Chevrel-phase Mo6Se8Y, neutral molybdenum-on-selenium antisite defect (next to 4 Mo), 30-atom cell, from the pure elements; PET-OMat-S (machine-learned potential); E_form: 4.7 eV
orthorhombic Cu4La3P4 (Immm, No. 71), neutral interstitial carbon, 33-atom cell, from the pure elements; r2SCAN+SOC (remark: doubtful: it includes the strain energy of another functional's geometry); E_form: 2.2 eV
triclinic Co2Ti13 (P-1, No. 2), neutral titanium-on-cobalt antisite defect, 30-atom cell, Ti-rich; hybrid DFT (HSE06) (remark: doubtful: it includes the strain energy of another functional's geometry); E_form: 1.5 eV
orthorhombic ordered HgS0.125Te0.875 (Fmm2, No. 42), neutral interstitial oxygen, 32-atom cell, from the pure elements; r2SCAN+D4 (remark: doubtful: it includes the strain energy of another functional's geometry); E_form: -0.4 eV
trigonal GaIn2Te3 (P-3m1, No. 164), neutral interstitial indium, 24-atom cell, from the pure elements; DFT-PBEsol (remark: doubtful); E_form: 1.5 eV
tetragonal C4LaN8RbSi (I-4, No. 82), neutral carbon-site vacancy, 30-atom cell, from the pure elements; AM05 (remark: doubtful: it includes the strain energy of another functional's geometry); E_form: 2.4 eV
orthorhombic Ni3RuSi8 (Fmmm, No. 69), neutral interstitial nickel, 24-atom cell, from the pure elements; DFT (LDA) (remark: doubtful: it includes the strain energy of another functional's geometry); E_form: -0.2 eV
hexagonal AlLa3S7V (P63, No. 173), neutral sulfur-site vacancy (site 1 of 3), 24-atom cell, from the pure elements; r2SCAN+rVV10 (remark: not the ground state; doubtful: it includes the strain energy of another functional's geometry); E_form: 4.6 eV
trigonal AlGa2InP4 (P3m1, No. 156), neutral phosphorus-on-aluminum antisite defect, 32-atom cell, from the pure elements; DFT-PBEsol; E_form: 2.6 eV
monoclinic B3Cd5ClO9 (Cm, No. 8), neutral cadmium-site vacancy (next to 2 Cl and 4 O), 36-atom cell, from the pure elements; hybrid DFT (HSE06) (remark: doubtful: it includes the strain energy of another functional's geometry); E_form: 5.9 eV
orthorhombic IrNZr3 (Cmcm, No. 63), neutral zirconium-site vacancy (14-fold site), 30-atom cell, from the pure elements; MS0 (remark: doubtful: it includes the strain energy of another functional's geometry); E_form: 4.3 eV
Pt2Ni2Cu2Al9 (P-3m1), neutral Al vacancy (next to 6 Al, 4 Cu and 1 Pt), 45-atom cell, from the pure elements; r2SCAN+rVV10; E_form: 1.7 eV
monoclinic NiSi4Ti (C2/m, No. 12), neutral silicon-site vacancy (next to 4 Ni and 6 Si), 36-atom cell, from the pure elements; DFT-PBEsol; E_form: 1.2 eV
Ta2PdC (R-3m), neutral N interstitial, 28-atom cell, from the pure elements; DFT-PBEsol; E_form: -0.3 eV
ZrFeGa5 (P4/mmm), neutral Ga vacancy (12-fold site), 28-atom cell, from the pure elements; r2SCAN+rVV10; E_form: 1.0 eV
trigonal S3SeVW (P3m1, No. 156), neutral vanadium-site vacancy (next to 3 S and 3 Se), 36-atom cell, from the pure elements; r2SCAN+D3(BJ) (remark: doubtful: the cells may differ in a second way, such as a distortion that only some of them made, so their differences needn't come from the stated change); E_form: 4.5 eV
In4Al2NP5 (Pm), neutral Al-on-P antisite (site 1 of 5), 24-atom cell, from the pure elements; PET-OMat-S (machine-learned potential); E_form: 3.3 eV
hexagonal NiPV (P-62m, No. 189), neutral vanadium-on-phosphorus antisite defect (9-fold site), 27-atom cell, from the pure elements; SCAN+rVV10 (remark: doubtful: it includes the strain energy of another functional's geometry); E_form: 3.2 eV
monoclinic BrCl2IMn2 (Cm, No. 8), neutral chlorine-site vacancy (site 2 of 2), 24-atom cell, from the pure elements; mBEEF (remark: doubtful: it includes the strain energy of another functional's geometry); E_form: 3.8 eV
monoclinic As5Ga5In2P2 (Cm, No. 8), neutral indium-site vacancy (next to 1 As and 3 P), 42-atom cell, from the pure elements; DFT-PBEsol; E_form: 3.7 eV
tetragonal ordered Mg0.875Zn0.125O (P4/mmm, No. 123), neutral oxygen-site vacancy (site 1 of 4), 32-atom cell, from the pure elements; SCAN (remark: doubtful: it includes the strain energy of another functional's geometry); E_form: 6.7 eV
Mg4Ni5Sn6 (Cm), neutral Mg vacancy (site 3 of 4), 45-atom cell, from the pure elements; BEEF-vdW (remark: doubtful: it includes the strain energy of another functional's geometry); E_form: 1.6 eV
trigonal La3P2S (P-3m1, No. 164), neutral phosphorus-on-sulfur antisite defect, 54-atom cell, from the pure elements; DFT-PBEsol; E_form: 1.4 eV
orthorhombic Se8VW3 (Pmm2, No. 25), neutral tungsten-site vacancy (site 3 of 3), 24-atom cell, from the pure elements; MACE-MPA-0 (machine-learned potential) (remark: doubtful: it includes the strain energy of another functional's geometry); E_form: 2.9 eV
Ba2GaAl4Si3 (P-4m2), neutral Ba vacancy, 30-atom cell, from the pure elements; r2SCAN+SOC (remark: doubtful: it includes the strain energy of another functional's geometry); E_form: 2.4 eV
tetragonal Ag4Ga3InLa2 (P-4m2, No. 115), neutral lanthanum-site vacancy, 30-atom cell, from the pure elements; DFT-PBEsol; E_form: 3.7 eV
monoclinic AlAsGa7P7 (Cm, No. 8), neutral phosphorus-on-gallium antisite defect (site 3 of 7), 32-atom cell, from the pure elements; hybrid DFT (HSE06) (remark: doubtful: it includes the strain energy of another functional's geometry); E_form: 3.3 eV
thiogallate-type cadmium aluminum sulfide, neutral cadmium-site vacancy, 35-atom cell, from the pure elements; DFT-PBEsol; E_form: 4.2 eV
monoclinic AgAuS4 (P2/c, No. 13), neutral silver-site vacancy, 24-atom cell, from the pure elements; r2SCAN+D3(BJ)-ATM; E_form: 0.9 eV
trigonal HfPRh (P31m, No. 157), neutral hafnium-on-rhodium antisite defect, 27-atom cell, from the pure elements; r2SCAN+SOC; E_form: 1.4 eV
V2Mo (Fd-3m), neutral V-on-Mo antisite, 24-atom cell, Mo-rich; DFT (LDA) (remark: doubtful: it includes the strain energy of another functional's geometry); E_form: 0.1 eV
tetragonal CrIrTi2 (P4/mmm, No. 123), neutral titanium-on-iridium antisite defect, 32-atom cell, from the pure elements; MS-PBEl (remark: doubtful: it includes the strain energy of another functional's geometry); E_form: 2.8 eV